Calculations on CdCr<sub>2</sub>O<sub>6</sub>V (space group #146) (+3% strain along the [11-20] axis, no transverse cell relaxation) with HSEsol yield a magnetic moment of 0.70 μB per atom.
Calculations on Co<sub>2</sub>La<sub>6</sub>Pt (space group #162) (in the unit cell of La<sub>6</sub>Co<sub>2</sub>Ni) with DFT (PBEsol) yield a mean density of states in a window of roughly ±0.2 eV centred on E<sub>F</sub> of 1.076 states/eV per atom, a VRH shear modulus G of 10.47 GPa, a polycrystalline Young's modulus (Hill) of 27.91 GPa, an elastic stiffness constant C<sub>11</sub> of 49.36 GPa, an elastic stiffness constant C<sub>12</sub> of 20.52 GPa and an elastic stiffness constant C<sub>13</sub> of 17.20 GPa.
Calculations on Ge<sub>2</sub>Pd<sub>3</sub>SiTi<sub>3</sub> (space group #44) with SevenNet-l3i5 (machine-learned potential) yield a lowest optical phonon frequency at Γ (imaginary shown as negative) of 77.86 cm^-1.
With HSE06 hybrid DFT, we obtain for Mn2Ni4PtPd (space group Pmmm) (remark: doubtful: it relaxed to a cell whose proportions differ from the given one's by over 8%) a theoretical E<sub>g</sub> of 0.00 eV.